{"compound": "MnHPO₃", "space_group": "R3̄", "method": "PBE+U", "net magnetization [μB per atom]": 0.00}
{"compound": "GeVO3", "space_group": "R-3", "method": "r2SCAN+U", "net magnetization [μB per atom]": 0.00}
{"compound": "Au₄PdCs₄", "space_group": "I4/mmm", "method": "PBE", "net magnetization [μB per atom]": 0.00}
{"compound": "KSbAs₂O₈", "space_group": "C2/m", "method": "r2SCAN", "net magnetization [μB per atom]": 0.00}